1. amorphous Ga-Zn oxide (Ga:Zn = 5:1), Zn atom (bonded to 4 O at 1.90 to 1.98 Å), defect-free, quenched sample 1: r²SCAN with semicore states (remark: such values missed their lab check; a learned potential made the glass) quadrupole coupling C_Q of ⁶⁷Zn -12.9 MHz
2. third intermediate in the aqueous cleavage of the Si-O bond of SiF3-OAs(OH)2 (a cluster model of arsenic-doped oxide) by acid hydrolysis with H3O⁺, 3 further explicit waters, etchant at 1 mol/L, associative path; at this point: adduct: ωB97M-V/SMD//B3LYP-D4 Si-O Wiberg bond order (bond to the leaving group) 0.46, intrinsic atomic orbital charge on the central Si 2.03 e, intrinsic atomic orbital charge on the leaving O -0.79 e
3. WSi2 (space group I4/mmm), freestanding 1.14-nm-thick (110)-oriented thin film, [1-1-1] transport, 5 ML slab, 300 K: PBEsol + non-self-consistent spin-orbit coupling on rescaled r²SCAN geometries (remark: not checked against measurements) ballistic conductance per width 5.89 G₀/nm, ballistic conductance per cross-sectional area 0.402 ×10¹⁵ S/m², ratio to the bulk's ballistic conductance per area 2.46, ratio to the bulk's conductivity (at the same constant relaxation time) 1.18
4. amorphous InGaZnO4 generated with a cooling rate of 3 K/ps, Zn atom (neighbours O at 1.85, 1.94, 2.06 and 2.08 Å; nearest metal In at 2.98 Å), quenched structure 7, no defects: r²SCAN ΔSCF (remark: not checked against measurements; a learned potential made the glass) core-level Zn 2p binding-energy shift (relative to its element's mean in the defect-free film) 0.34 eV
5. wet-chemical Si-H bond oxidation by aqueous H2O2 in a Si(SiH3)F2-H cluster representing silicon, explicit solvation by 3 extra waters, 1 molar etchant, oxidation in more than one elementary step: ωB97M-V/SMD//B3LYP-D4 (remark: this method missed its lab check; probably too high, as this functional overestimates saddles with a long O-O bond) electronic energy of the second transition state relative to the separated reactants (H-O forms, Si-H breaks, O-O breaks and H transfer) 46.2 kJ/mol
6. orthorhombic NiSi (space group Pnma): RPBE + Boltzmann transport (remark: the same calculation in r2SCAN missed its lab check) phonon-limited resistivity at 295 K (along a) 9.46 μΩ cm, phonon-limited resistivity at 295 K (along b) 10.7 μΩ cm, phonon-limited resistivity at 295 K (along c) 10.6 μΩ cm, phonon-limited resistivity at 295 K (averaged over directions) 10.2 μΩ cm
7. Ti site occupied by Al in a stack of amorphous SiO2 between two TiN(001) contacts with an extra 1.7 O per nm², site in the electrode's interface layer (interface 1), CN(N) = 5, 8.6×10¹³ cm⁻²: HSE06 (remark: one site in one model) Bader charge of the Al atom 2.50 e
8. clean (111) surface of platinum, C atom (in CO; bonded to O, and to 3 Pt of the surface) of the adsorbed product of the step Mo(CO)6 → Mo(CO)5* + CO*, at a coverage of 0.94/nm²: r²SCAN+rVV10 (remark: the program warned about the relaxation's electronic state; the product may have lower forms) bond length C-O 1.18 Å, shortest bond length C-Pt (to the surface) 2.08 Å, longest bond length C-Pt (to the surface) 2.09 Å, height above the adsorbate-free surface's top heavy atom 1.4 Å